DFT results

bare monoclinic ZrO2(-111) slab, recoil ejection of O from the surface, kick along the outward normal to the O atom, which has 2 O-Zr bonds to the surface and is outermost, 1.33 nm² cell at 0 K, one trajectory after a recoil of 10.6 eV | r2SCAN molecular dynamics | elevation of O relative to its starting height at an elapsed time of 56.7 fs 3.54 Å | elevation of O relative to its starting height at an elapsed time of 69.41 fs 4.02 Å
initially bare TiN(100), then modified (N replaced by O: 2.8 per nm²), recoil ejection of O from the surface, kick along the outward normal to the O atom, which has 5 O-Ti bonds to the surface and lies 0.14 Å below the highest atom, 0.71 nm² cell at 0 K, one trajectory after a recoil of 9.485 eV | r2SCAN molecular dynamics | elevation of O relative to its starting height at an elapsed time of 49.74 fs 3.56 Å | elevation of O relative to its starting height at an elapsed time of 62.43 fs 4.09 Å
initially bare W(110), then modified (added O: 4.7 per nm²), recoil ejection of O from the surface, kick along the outward normal to the O atom, which has 3 O-W bonds to the surface and lies 0.01 Å below the highest atom, 0.85 nm² cell at 0 K, one trajectory after a recoil of 7.779 eV | r2SCAN molecular dynamics | elevation of O relative to its starting height at an elapsed time of 5.76 fs 0.54 Å | elevation of O relative to its starting height at an elapsed time of 12.83 fs 1.06 Å | elevation of O relative to its starting height at an elapsed time of 22.98 fs 1.58 Å | elevation of O relative to its starting height at an elapsed time of 34.59 fs 2.02 Å | elevation of O relative to its starting height at an elapsed time of 52.06 fs 2.53 Å